amorphous arsenic-antimony-selenium (11 at.% As, 10 at.% Sb and 79 at.% Se) by r2SCAN with HSE06's shift => theoretical band gap energy by the Tauc method 1.561 eV, RI at 1550 nm 2.737
amorphous gallium-antimony-tellurium (8 at.% Ga, 18 at.% Sb and 74 at.% Te) by r2SCAN with HSE06's shift (remark: a learned potential made the glass; this method failed a lab check: Tauc gap, between like materials) => theoretical band gap energy by the Tauc method 0.620 eV
amorphous germanium-tellurium-selenium (10 at.% Ge, 63 at.% Te and 27 at.% Se) by r2SCAN with HSE06's shift (remark: a learned potential made the glass; this method failed a lab check: Tauc gap, between like materials) => theoretical band gap energy by the Tauc method 0.771 eV
amorphous Si₂₄.₉Al₇Mg₄.₃La₂.₇O₄₅.₈N₁₅.₃ by r2SCAN+U with HSE06's shift (remark: a learned potential made the glass) => theoretical band gap energy by the Tauc method 5.320 eV, RI at 633 nm 1.720
amorphous As40Te39Se21 by r2SCAN with HSE06's shift (remark: a learned potential made the glass; this method failed a lab check: Tauc gap, between like materials) => theoretical band gap energy by the Tauc method 0.905 eV
amorphous Ga22Se78 by r2SCAN with HSE06's shift => theoretical band gap energy by the Tauc method 1.426 eV
amorphous Al62La26Si12 oxynitride with 17% N by r2SCAN+U with HSE06's shift (remark: a learned potential made the glass) => theoretical band gap energy by the Tauc method 5.095 eV, RI at 633 nm 1.853
amorphous germanium-antimony-tellurium (22 at.% Ge, 29 at.% Sb and 49 at.% Te) by r2SCAN with HSE06's shift (remark: a learned potential made the glass; this method failed a lab check: Tauc gap, between like materials) => theoretical band gap energy by the Tauc method 0.473 eV
amorphous indium-tellurium-selenium (7 at.% In, 24 at.% Te and 69 at.% Se) by r2SCAN with HSE06's shift => theoretical band gap energy by the Tauc method 1.034 eV
amorphous germanium-tellurium-selenium-sulfur (13 at.% Ge, 30 at.% Te, 47 at.% Se and 10 at.% S) by r2SCAN with HSE06's shift (remark: a learned potential made the glass; this method failed a lab check: Tauc gap, between like materials) => theoretical band gap energy by the Tauc method 1.055 eV
amorphous germanium-tellurium-selenium (24 at.% Ge, 44 at.% Te and 32 at.% Se) by r2SCAN with HSE06's shift (remark: a learned potential made the glass; this method failed a lab check: Tauc gap, between like materials) => theoretical band gap energy by the Tauc method 0.914 eV
amorphous Si72La28 oxide by r2SCAN+U with HSE06's shift (remark: a learned potential made the glass) => theoretical band gap energy by the Tauc method 6.646 eV, RI at 633 nm 1.662
amorphous Ge49In14Se37 by r2SCAN with HSE06's shift (remark: a learned potential made the glass; this method failed a lab check: Tauc gap, between like materials) => theoretical band gap energy by the Tauc method 0.474 eV
amorphous gallium-germanium-silicon-tellurium (14 at.% Ga, 27 at.% Ge, 13 at.% Si and 46 at.% Te) by r2SCAN with HSE06's shift (remark: a learned potential made the glass; this method failed a lab check: Tauc gap, between like materials) => theoretical band gap energy by the Tauc method 0.708 eV
amorphous antimony-tellurium (13 at.% Sb and 87 at.% Te) by r2SCAN with HSE06's shift => theoretical band gap energy by the Tauc method 0.688 eV, RI at 1550 nm 4.810
amorphous silicon lanthanum aluminum oxynitride (La/(Si+La+Al) = 0.18, Al/(Si+La+Al) = 0.06, N/(N+O) = 0.59) by r2SCAN+U with HSE06's shift (remark: a learned potential made the glass) => theoretical band gap energy by the Tauc method 4.340 eV, RI at 633 nm 1.928
amorphous antimony-tellurium-selenium (18 at.% Sb, 31 at.% Te and 51 at.% Se) by r2SCAN with HSE06's shift => theoretical band gap energy by the Tauc method 1.077 eV, RI at 1550 nm 3.417
amorphous As46Te54 by r2SCAN with HSE06's shift => theoretical band gap energy by the Tauc method 0.807 eV, RI at 1550 nm 3.995
amorphous germanium-antimony-tellurium-selenium (26 at.% Ge, 29 at.% Sb, 40 at.% Te and 5 at.% Se) by r2SCAN with HSE06's shift (remark: a learned potential made the glass; this method failed a lab check: Tauc gap, between like materials) => theoretical band gap energy by the Tauc method 0.459 eV
amorphous Ge36Sb28Se36 by r2SCAN with HSE06's shift (remark: a learned potential made the glass; this method failed a lab check: Tauc gap, between like materials) => theoretical band gap energy by the Tauc method 0.537 eV
amorphous Si₂₉.₁La₇.₇O₄₉.₉N₁₃.₃ by r2SCAN+U with HSE06's shift (remark: a learned potential made the glass) => theoretical band gap energy by the Tauc method 5.223 eV, RI at 633 nm 1.767
amorphous Si₂₈.₄La₈O₅₃.₅N₁₀.₂ by r2SCAN+U with HSE06's shift (remark: a learned potential made the glass) => theoretical band gap energy by the Tauc method 5.339 eV, RI at 633 nm 1.712
amorphous B₂₆.₁La₉.₃Si₄.₈O₅₃.₈N₆ by r2SCAN+U with HSE06's shift (remark: a learned potential made the glass) => theoretical band gap energy by the Tauc method 5.405 eV, RI at 633 nm 1.728
amorphous antimony-selenium-sulfur (23 at.% Sb, 51 at.% Se and 26 at.% S) by r2SCAN with HSE06's shift => theoretical band gap energy by the Tauc method 1.658 eV, RI at 1550 nm 2.712
amorphous Si63La24Ca13 oxide by r2SCAN+U with HSE06's shift (remark: a learned potential made the glass) => theoretical band gap energy by the Tauc method 6.247 eV, RI at 633 nm 1.669
amorphous SbSe₄ by r2SCAN with HSE06's shift => theoretical band gap energy by the Tauc method 1.486 eV, RI at 1550 nm 2.878
amorphous antimony-tellurium-selenium (5 at.% Sb, 8 at.% Te and 87 at.% Se) by r2SCAN with HSE06's shift (remark: a learned potential made the glass; this method failed a lab check: Tauc gap, between like materials) => theoretical band gap energy by the Tauc method 1.150 eV
amorphous germanium-antimony-tellurium (9 at.% Ge, 29 at.% Sb and 62 at.% Te) by r2SCAN with HSE06's shift (remark: a learned potential made the glass; this method failed a lab check: Tauc gap, between like materials) => theoretical band gap energy by the Tauc method 0.713 eV
amorphous Sb57In8Te35 by r2SCAN with HSE06's shift (remark: a learned potential made the glass; this method failed a lab check: Tauc gap, between like materials) => theoretical band gap energy by the Tauc method 0.334 eV
amorphous arsenic-tellurium-selenium (8 at.% As, 27 at.% Te and 65 at.% Se) by r2SCAN with HSE06's shift => theoretical band gap energy by the Tauc method 1.246 eV, RI at 1550 nm 3.043
amorphous antimony-tellurium-selenium (17 at.% Sb, 47 at.% Te and 36 at.% Se) by r2SCAN with HSE06's shift => theoretical band gap energy by the Tauc method 0.903 eV, RI at 1550 nm 3.787
amorphous antimony-tellurium-selenium-sulfur (18 at.% Sb, 19 at.% Te, 27 at.% Se and 36 at.% S) by r2SCAN with HSE06's shift => theoretical band gap energy by the Tauc method 1.280 eV, RI at 1550 nm 2.913